Calculated properties

harmonic transition-state theory on RPBE//rev-vdW-DF2 predicts that the reaction CH3CH* + O* → CH3C* + OH* on Ru(10-11) has a log10 of the forward rate constant in s⁻¹ (200 °C, per site at unit coverages) of 3.4, a log10 of the forward rate constant in s⁻¹ (300 °C, per site at unit coverages) of 5.3, a log10 of the forward rate constant in s⁻¹ (400 °C, per site at unit coverages) of 6.6 and a log10 of the backward rate constant in s⁻¹ (300 °C, per site at unit coverages) of 3.3. ωB97M-V//ωB97X-D3(BJ) gives the gas-phase dissociation CuCp(PF3) → Cu(PF3) + Cp (remark: not checked against measurements) a bond dissociation energy at 0 K of 3.85 eV.